Simulation summary

1. intermetallic RuTi (space group Pm3̄m, no. 221), molybdenum substitutional on ruthenium, rich limits from the elemental reference phases or the onset of spontaneous vacancy formation, neglecting secondary compound phases: optB86b-vdW on r2SCAN geometries (remark: not checked against measurements) solution energy (Ru-rich, Mo from bulk Mo) 0.85 eV, solution energy (Ti-rich, Mo from bulk Mo) -0.68 eV
2. gas-phase reaction Hf(N(CH3)2)3Cp + HOSiH2OSiH2OH → Hf(OSiH2OSiH2OH)(N(CH3)2)2Cp + HN(CH3)2, second reactant: a molecular model of a pair of neighbouring silanols; surface modeled: silica: ωB97X-D3(BJ) activation entropy at 298 K and 1 bar (from separated reactants, singlet path) -249.9 J/(mol K), zero-point contribution to the activation enthalpy (from separated reactants, singlet path) 11.7 kJ/mol
3. Si(111):F with one F per top Si, etch step (*Si)SiF3 + HF(g) → *SiH + SiF4(g) (HF breaking the last Si-Si back bond; once the site has reacted with 2 F2), surface unit cell of 1.15 nm²: HSE06-D3(BJ)//r2SCAN+rVV10 (remark: not checked against measurements; an adsorbed atom starts beneath the surface) adsorption energy before reaction (negative if bound) -0.15 eV, reaction energy (from the separated reactants to the separated products) -1.85 eV, reaction energy (from the separated reactants to the adsorbed products, before desorption) -2.15 eV, desorption energy of the gaseous product 0.30 eV
4. borophosphosilicate glass with three B and two P to 14 Si (modelled as Si28B6P4O75), reaction B-O + H2 → B-H + H-O of one molecule with one B-O bond, mean over 3 typical bonds: rev-vdW-DF2 on r2SCAN+rVV10 geometries (remark: barely checked against measurements; the glass is a bond-switching model; probably about 0.2 eV too low, to judge by coupled cluster on molecules; at some sites the attacked bond doesn't fully break) transition-state energy (relative to the free gas and the empty glass) 2.08 eV, activation barrier (from the molecule's lowest state beside the bond) 2.16 eV
5. amorphous InGaZnO4 (cooled at 270 K/ps), Zn atom (bonded to 4 O; 2.56 Å from the defect) at interstitial H (charge -1; as H on metal; nearest metals Ga at 1.7 Å, Zn at 1.8 Å, Zn at 2.6 Å, In at 3.0 Å and Ga at 3.1 Å): r2SCAN (remark: such values missed their lab check; a learned potential made the glass; usually not the lowest form at this charge) quadrupole coupling C_Q of ⁶⁷Zn 15.6 MHz, field-gradient asymmetry η 0.63
6. exchange reaction Ti(CH₃)Cl₃(g) + SiH₂Cl₂(g) → TiCl₄(g) + SiH₂ClCH₃(g): transition-state theory with Eckart tunneling on ωB97M-V//ωB97X-D3(BJ) (remark: not checked against measurements) log10 of the reaction probability per collision (100 °C, high-pressure limit) -23.9, log10 of the reaction probability per collision (200 °C, high-pressure limit) -20.3, log10 of the reaction probability per collision (300 °C, high-pressure limit) -17.9, log10 of the reaction probability per collision (400 °C, high-pressure limit) -16.2
7. amorphous Si3N4 with 4.3 NH2 and 4.3 NH per nm², reaction [C2H3O2]* + Ru(EtCp)(NC4H4) → EtCp* + [C2H3O2]Ru(NC4H4) (Ru(EtCp)(NC4H4) = (ethylcyclopentadienyl)(pyrrolyl)ruthenium) at a full inhibitor layer of acetic acid (bound by AcOH + NH2* → C2H3O2* + NH3; 4.3 per nm²), 1.16 nm² cell, gas at 10 Pa: transition-state theory on ωB97M-V//r2SCAN+rVV10 (remark: not checked against measurements; from a constrained structure, not a true saddle; its edge-sharing tetrahedra may be unusually reactive; one patch of a glass that a learned potential made; the slab has a lower form; with estimated vibrations) log10 of the rate constant of the reaction from the adsorbed state in s⁻¹ (250 °C) -41.7
8. gaseous Mo(NCMe), name: (acetonitrile)molybdenum: CCSD(T)//ωB97X-D3(BJ) (remark: not checked against measurements) vertical ionization energy 7.15 eV, adiabatic ionization energy (the cation is rearranged) 5.59 eV, vertical electron affinity 0.69 eV
9. hydrogen impurity at the Σ5 (210)[001] symmetric tilt boundary in fcc iridium, boundary loaded with 1.21 solute atoms per nm²: r2SCAN (remark: this method missed its lab check) segregation energy from its most stable site in bulk Ir (negative if bound) (most stable site) -0.90 eV
10. stepped 4H-SiC(0001̄) surface with bilayer steps, H-terminated except at the reaction site, reaction SiH3* → SiH2* + H* (decomposition of an adsorbed fragment; the group's H moves to a surface Si atom that is two bonds from its site) at two neighbouring atoms of a step's edge (Si-SiH3 and bare Si), surface cell area 2.62 nm²: HSE06-D3(BJ)//r2SCAN+rVV10 (remark: r2SCAN+rVV10 missed its lab check on barriers) activation barrier 0.50 eV, reverse barrier 0.67 eV
11. an adatom of Cl on free-standing monolayer phosphorene: dielectric-dependent range-separated hybrid r2SCAN most stable charge with Fermi level in mid gap 0.00 e, highest stable charge 1 e, lowest stable charge -1 e
12. alpha-quartz silica (space group P3₂21, no. 154), defect pair of a boron substitutional on silicon and a magnesium substitutional on silicon, charge 0, spin 1/2, about C1 symmetry, nucleus: B with 3 O at 1.35 to 1.38 Å, part of the defect, 3.04 Å from the atom with the most spin: DD-PBE0 on HSE06 geometries isotropic ¹¹B hyperfine coupling a -0.07 MHz, axial ¹¹B hyperfine coupling b (A∥ = a + 2b) 0.73 MHz, quadrupole coupling eQVzz/h of ¹¹B 3.48 MHz, net spin on the atom (in its Voronoi cell) 0.000 electrons
13. bare TiO₂ anatase (101), reaction Ti* + H(Me2amd)(g) → Ti(Me2amd)* + H* (on O) (Me2amd = N,N'-dimethylacetamidinate) at a top Ti atom (originally bonded to 5 O), surface unit cell of 1.55 nm²: RPBE//r2SCAN+rVV10 (remark: not checked against measurements; a state may be metastable) reaction energy of the ligand's uptake 0.62 eV
14. outward diffusive transport of H at the mixed Ni–Si termination of NiSi(010), axes b < a < c, 1.7 H atoms/nm², from its most stable site 2.15 to 4.3 Å deep to that up to 2.15 Å deep, no tunneling: RPBE + harmonic transition-state theory on rescaled rev-vdW-DF2 geometries and vibrations (remark: not checked against measurements) log10 of the rate constant in s⁻¹ (200 °C) 10.9, log10 of the rate constant in s⁻¹ (300 °C) 11.3, log10 of the rate constant in s⁻¹ (400 °C) 11.6
15. lone magnesium atom on a free-standing one-layer 1H-MoSe₂ membrane with one vacant Se column (two Se atoms missing): rev-vdW-DF2 on r2SCAN+rVV10 geometries (remark: the same calculation in r2SCAN+rVV10 missed its lab check) binding energy (at its deepest site, against the free atom, positive if bound) 1.05 eV, energy relative to the free atom (at the transition state for passing through) 1.17 eV, energy relative to an adatom on the pristine sheet (at its deepest site) -0.71 eV, energy relative to an adatom on the pristine sheet (at the transition state for passing through) 1.52 eV
16. O-loss channel forming Zr(OH)⁻ in DEA to gaseous ZrO(OH): r2SCAN-D4//ωB97X-D3(BJ) (remark: not checked against measurements) thermochemical threshold energy at 0 K 7.33 eV
17. Si₂H₆ adsorbed at the bare (0001) face of α-Al₂O₃, undissociated, 0.73 molecules/nm²: HSE06-D3//r2SCAN+rVV10 (remark: not checked against measurements; at best metastable, as a reacted form is lower in r2SCAN+rVV10) adsorption energy (negative if bound) -0.98 eV
18. the aqueous equilibrium [Cu(H2O)6]²⁺ + C2H4NO2⁻ ⇌ [Cu(C2H4NO2)(H2O)4]⁺ + 2 H2O, ligand, in any protonation state: glycinate: r2SCAN-D4/SMD//B3LYP-D4 with 12 explicit outer waters (remark: the same calculation in ωB97M-V/SMD missed its lab check; the method's mean absolute error on like measurements is 1.9 log units) log10 of the binding constant at 25 °C 11.5
19. substrate-free HfO₂ film 6 cation layers thick, cut parallel to the (101) plane of the tetragonal P42/nmc crystal, indices referred to a 3.6 × 3.6 × 5.2 Å cell, clean surfaces, 2 Dy substituting for Hf and 1 O vacancy per 45 Å² surface cell, dopants in the top cation layer: r2SCAN+rVV10 (remark: this method missed its lab check; the doped film is only metastable; the doped film is only metastable with the dopants in the middle) segregation energy from the film's middle (negative if favorable) -0.678 eV per Dy
20. gas-phase reaction Ru(cyclo[CHCHCHCHN])(EtCp) + C6H5OH → Ru(OC6H5)(EtCp) + cyclo[CHCHCHCHNH], second reactant: a molecular model of a phenolic hydroxyl; surface modeled: an oxidised carbon mask, or a resist: transition-state theory with Eckart tunneling on r2SCAN-D4//ωB97X-D3(BJ) (remark: not checked against measurements) log10 of the rate constant in cm³ molecule⁻¹ s⁻¹ (100 °C, high-pressure limit) -25.7, log10 of the rate constant in cm³ molecule⁻¹ s⁻¹ (200 °C, high-pressure limit) -23.6, log10 of the rate constant in cm³ molecule⁻¹ s⁻¹ (300 °C, high-pressure limit) -22.2, log10 of the rate constant in cm³ molecule⁻¹ s⁻¹ (400 °C, high-pressure limit) -21.3
21. wurtzite ZnO with 8.33% Na and 8.33% Y on the cation sublattice, zero pressure, one Zn₄₀Na₄Y₄O₄₈ SQS: r2SCAN+rVV10 volume per cation site 24.66 Å³, c/a ratio 1.569, mean internal parameter u 0.3898
22. intermetallic Al₅W (space group P6₃22, no. 182), Al_W-V_W pair: RPBE (remark: the same calculation in r2SCAN missed its lab check on diffusion in compounds; its lowest form is Al vacancy plus 2 × Al on W's site) effective formation energy (stoichiometric crystal at 300 °C) 2.79 eV
23. single H substituting for one O in amorphous In–Zn oxide of composition In:Zn = 1:2, mean value over the sites: r2SCAN (remark: a learned potential made the glass; not checked against measurements; leaves out levels buried in the valence band, so may be too shallow; some of its traps are shallow in r2SCAN, and may ionise in a larger cell) filled Kohn-Sham defect level relative to the conduction band minimum (charge -1) 0.16 eV
24. gas-phase reaction GaCl2(NHtBu) → GaCl2(NH2) + Me2C=CH2: ωB97M-V//PBE0-D3(BJ) (remark: not checked against measurements) reaction enthalpy at 298 K 63.8 kJ/mol, Gibbs energy of reaction at 298 K and 1 bar 12 kJ/mol, Gibbs energy of reaction at 500 K and 1 bar -25 kJ/mol, Gibbs energy of reaction at 700 K and 1 bar -63 kJ/mol